{"formula": "non-crystalline Si3N4 with 4.3 surface NH2 and 4.3 surface NH per square nanometer", "case": "reaction N-H* + SiHCl3 → N-SiCl3* + H2, slab cell with a surface area of 1.16 nm²", "xc": "r²SCAN+rVV10", "remark": "not checked against measurements; its edge-sharing tetrahedra may be unusually reactive; one patch of a glass that a learned potential made; other bonds change too; the slab has a lower form", "reaction energy before product desorption, relative to the separated reactants [eV]": -1.10, "reaction energy including product desorption, relative to the separated reactants [eV]": -1.01, "desorption energy of the gaseous by-product [eV]": 0.09}
{"formula": "W(110) with 3.5 Cl/nm² on the terrace", "case": "etch step *WO2Cl + *Cl → WO2Cl2(g) (the W is an adatom, and takes Cl from the terrace), A = 1.13 nm² per surface cell", "xc": "r²SCAN+rVV10", "remark": "not checked against measurements", "ΔE_rxn including desorption of the products [eV]": 5.21, "ΔE_rxn before desorption of the products [eV]": 0.42, "product desorption energy [eV]": 4.79}
{"formula": "reaction Ru(chd)* + O* → Ru* + cyclo[CH(O)CH2CH2CHCHCH]* on Ru(0001)", "case": "chd: 1,3-cyclohexadiene", "xc": "r²SCAN+rVV10//rev-vdW-DF2", "remark": "this method puts whole depositions too far uphill", "reaction energy with each species adsorbed separately [eV]": 0.73}
{"formula": "TiI4(ad) + Al(N(CH3)2)3(ad) → TiI3(ad) + Al(N(CH3)2)3I(ad) on Al3Ti(110) (Al-terminated)", "xc": "r²SCAN+rVV10//rev-vdW-DF2", "remark": "this method puts whole depositions too far uphill; may include the slab's own magnetism", "reaction energy with each species adsorbed separately [eV]": 0.46}
{"formula": "RuSi(110) (CsCl type, Ru/Si-terminated): cyclo[CH(SiI)CHCHCHCH]* → cyclo[CH(Si)CHCHCHCH]* + I*", "xc": "r²SCAN+rVV10//rev-vdW-DF2", "remark": "not checked against measurements", "reaction energy with each species adsorbed separately [eV]": 0.08}
{"formula": "amorphous HfO2", "case": "reaction Hf-O + H2O → Hf-OH + H-O of one molecule with one Hf-O bond, lowest found in a search over such bonds", "xc": "rev-vdW-DF2 on r²SCAN+rVV10 geometries", "remark": "the same calculation in r2SCAN+rVV10 missed its lab check on reaction energies; a learned potential made the glass; the search is unsure in glasses with a metal; the attacked bond doesn't fully break", "reaction energy ΔE referenced to the isolated molecule and the bare glass, negative if favorable [eV]": -1.09}
{"formula": "elementary step CNH* → NH* + C* over Rh(111) in the presence of 4.0 preadsorbed C* per nm²", "case": "lateral cell area: 1.01 nm²", "xc": "RPBE//rev-vdW-DF2", "remark": "not checked against measurements; the layer rearranges into a higher form than its reference, and a lower one may exist", "reaction energy with each species adsorbed separately [eV]": 0.56}
{"formula": "SiH2Cl(a) → SiH2(a) + Cl(a) on the Mo(321) facet", "xc": "optB88-vdW//rev-vdW-DF2", "remark": "not checked against measurements", "reaction energy with each species adsorbed separately [eV]": -1.11}
{"formula": "reaction Al(CH3)2(Cp)* → Al(CH3)2* + (Cp)* on Al-terminated γ-TiAl(110)", "xc": "rev-vdW-DF2", "remark": "this method puts whole depositions too far uphill", "reaction energy with each species adsorbed separately [eV]": -0.04}
{"formula": "reaction OH* → H* + O* on Si-terminated tetragonal MoSi2(112) precovered with 14.5 O per nm²", "case": "lateral cell area: 1.24 nm²", "xc": "RPBE//rev-vdW-DF2", "remark": "not checked against measurements; the surface itself rearranges; the layer rearranges into a lower form than its reference; the layer has a lower arrangement that the search missed; may include a further rebuilding of the surface", "reaction energy with each species adsorbed separately [eV]": -0.29}
{"formula": "hydrogenated amorphous silicon nitride (SiN:H) with 20% H (modelled as Si44N62H26)", "case": "reaction Si-N + H2S → Si-SH + H-N of one molecule with one Si-N bond, at one 1.79 Å bond picked for a low transition state, with the attacked Si bonded to 1 H and 3 N, and the leaving N to 1 H and 2 Si at angles of 119° and 126° to the bond", "xc": "r²SCAN+rVV10", "remark": "this method missed its lab check on reaction energies; the glass is a bond-switching model; includes a lasting rearrangement of the glass", "reaction energy ΔE referenced to the isolated molecule and the bare glass, negative if favorable [eV]": -0.45}
{"formula": "the reaction Ta(NH2)Br3* + H* → Ta(NH2)Br2* + HBr* on N-terminated ε-TaN(10-11)", "xc": "optB88-vdW//rev-vdW-DF2", "remark": "this method puts whole depositions too far uphill", "reaction energy with each species adsorbed separately [eV]": 2.14}
{"formula": "(3 NH2 + 1 NH3) per 4 top Al atoms on AlN(0001)", "case": "reaction AcOH → C2H3O2* + H* (AcOH = acetic acid), slab cell with a surface area of 1.00 nm²", "xc": "optB88-vdW//r²SCAN+rVV10", "remark": "not checked against measurements; the polar slab has an unscreened field", "reaction energy before product desorption, relative to the separated reactants [eV]": -0.84}
{"formula": "scission of CH3CH2CH2* into CH3CHCH2* and H* on the (100) face of the δ phase of Ni2Si terminated by Ni (axes b < a < c)", "xc": "RPBE//rev-vdW-DF2", "remark": "not checked against measurements", "reaction energy with each species adsorbed separately [eV]": -0.18}
{"formula": "CCHCH2CCCHCHC* dissociation into CCH2CHC* and CCHCHC* on Ir(111)", "xc": "rev-vdW-DF2", "remark": "not checked against measurements", "reaction energy with each species adsorbed separately [eV]": -0.06}
{"formula": "non-crystalline SiO2 with 4.1 surface OH groups per square nanometer", "case": "reaction [C4H9O3P]H* + Hf(MeCp)2Me(OMe) → [C4H9O3P]Hf(MeCp)2(OMe)* + CH4 (Hf(MeCp)2Me(OMe) = methoxo(methyl)bis(methylcyclopentadienyl)hafnium) at a full inhibitor layer of butylphosphonic acid (bound by BuPO3H2 + OH* → PC4H10O3* + H2O; 3.4 per nm²), slab cell with a surface area of 1.45 nm²", "xc": "ωB97M-V//r²SCAN+rVV10", "remark": "not checked against measurements; a spectator ligand has slipped on or left its metal; one patch of a glass that a learned potential made; the separated products may be too high; the slab has a lower form", "reaction energy including product desorption, relative to the separated reactants [eV]": -1.42}
{"formula": "the reaction SiFI2* → SiI2* + F* on Si-terminated PtSi(011) (axes b < a < c)", "xc": "RPBE//rev-vdW-DF2", "remark": "not checked against measurements", "reaction energy with each species adsorbed separately [eV]": -0.16}
{"formula": "CH3_ads → CH2_ads + H_ads on silicon-terminated Mo3Si(110)", "xc": "rev-vdW-DF2", "remark": "not checked against measurements", "reaction energy with each species adsorbed separately [eV]": 0.63}
{"formula": "dissociation of adsorbed CH3NH2 into adsorbed CH3 and NH2 on Ni/Si-terminated NiSi(010) (lattice parameters b < a < c)", "xc": "RPBE//rev-vdW-DF2", "remark": "not checked against measurements", "reaction energy with each species adsorbed separately [eV]": -0.73}
{"formula": "Si(001) 2×1 surface with the first layer replaced by Ge, without co-adsorbates", "case": "reaction SiHCl2* → SiHCl* + Cl* (decomposition of an adsorbed fragment; the group's Cl moves to a surface Ge atom that is three or more bonds from its site, and its Si atom bonds to a surface Ge atom that is two bonds from its site) at the two atoms of one dimer (Ge-SiHCl2 and Ge-H), lateral cell area of 2.36 nm²", "xc": "HSE06-D3(BJ)//r²SCAN+rVV10", "remark": "not checked against measurements; a state with two lone dangling bonds may have a lower, spin-polarized form", "net energy change on reaction, ΔE [eV]": 0.32}
{"formula": "clean (111) facet of Cu", "case": "reaction BuSH → SBu* + H* (by S-H scission; BuSH = butanethiol), slab cell with a surface area of 0.88 nm²", "xc": "rev-vdW-DF2//r²SCAN+rVV10", "remark": "not checked against measurements", "reaction energy to the adsorbed products relative to the separated reactants (annealed surface) [eV]": -1.42}
{"formula": "surface reaction SiH3SiH2SiH2(a) → SiH3SiH2(a) + SiH2(a) over Si-terminated IrSi(011) (axes b < a < c)", "xc": "optB88-vdW//rev-vdW-DF2", "remark": "not checked against measurements; an adsorbate has partly split", "reaction energy with each species adsorbed separately [eV]": -1.06}
{"formula": "the reaction CH2N* → HCN* + H* on Si-terminated MnP-type RhSi(011) (axes b < a < c)", "xc": "optB88-vdW//rev-vdW-DF2", "remark": "not checked against measurements", "reaction energy with each species adsorbed separately [eV]": 0.35}
{"formula": "dissociation of adsorbed AlCl4 into adsorbed AlCl3 and Cl on the Al/Ni-terminated NiAl(110) surface", "xc": "r²SCAN+rVV10//rev-vdW-DF2", "remark": "this method puts whole depositions too far uphill", "reaction energy with each species adsorbed separately [eV]": -0.56}
{"formula": "clean (0001) facet of Co", "case": "reaction [C2H3O2]* + MoO2Cl2 → Cl* + [C2H3O2]MoO2Cl* at a full inhibitor layer of acetic acid (bound by AcOH → C2H3O2* + ½ H2; 6.8 per nm²), slab cell with a surface area of 1.47 nm²", "xc": "r²SCAN+rVV10", "remark": "not checked against measurements", "reaction energy before product desorption, relative to the separated reactants [eV]": -0.50}
{"formula": "H abstraction from adsorbed SiH2OC(CH3)(CHC(CH3)(O)), giving SiHOC(CH3)(CHC(CH3)(O))* + H*, on Ni(111)", "xc": "optB88-vdW//rev-vdW-DF2", "remark": "not checked against measurements", "reaction energy with each species adsorbed separately [eV]": -0.39}
{"formula": "hydroxylated m-ZrO2(-111) with 4.5 × 10¹⁴ bridging OH/cm²", "case": "reaction C2H3O2* + H2O → AcOH + OH* at a full inhibitor layer of acetic acid (bound by AcOH + OH* → C2H3O2* + H2O; 4.5 per nm²), slab cell with a surface area of 1.33 nm²", "xc": "rev-vdW-DF2//r²SCAN+rVV10", "remark": "r2SCAN+rVV10 missed its lab check on layers' densities and losses", "reaction energy before product desorption, relative to the separated reactants [eV]": 0.17, "reaction energy including product desorption, relative to the separated reactants [eV]": 1.02, "desorption energy of the gaseous by-product [eV]": 0.86}
{"formula": "hydrogenated amorphous silicon carbonitride (SiCN:H) with 39% H (modelled as Si36N22C28H54)", "case": "reaction Si-H + HF → Si-F + H2 of one molecule with one Si-H bond, mean over 3 typical bonds", "xc": "r²SCAN on r²SCAN+rVV10 geometries", "remark": "the same calculation in r2SCAN+rVV10 missed its lab check on reaction energies; the glass is a bond-switching model", "ΔE_rxn (vs. free molecule + empty glass, by-product removed to the gas phase, negative = favourable) [eV]": -1.49}
{"formula": "Si(100)-(2×1):H with one H per dimer atom", "case": "reaction Si-H* + HfCl4 → Si-Cl* + HfHCl3 at a full inhibitor layer of butylphosphonic acid (bound by BuPO3H2 + H* → PC4H10O3* + H2; 5.1 per nm²), slab cell with a surface area of 1.18 nm²", "xc": "HSE06-D3(BJ)//r²SCAN+rVV10", "remark": "not checked against measurements", "reaction energy including product desorption, relative to the separated reactants [eV]": 2.60}
{"formula": "the reaction Mo(N(CH3)2)3(NH)* → Mo(HN(CH3)2)(N(CH3)2)2N* on Mo/N-terminated β-Mo2N(001)", "xc": "RPBE//rev-vdW-DF2", "remark": "this method puts whole depositions too far uphill", "reaction energy with each species adsorbed separately [eV]": -0.16}
{"formula": "H2O(ads) → OH(ads) + H(ads) on Si-terminated tetragonal WSi2(112)", "xc": "rev-vdW-DF2", "remark": "not checked against measurements", "reaction energy with each species adsorbed separately [eV]": -1.52}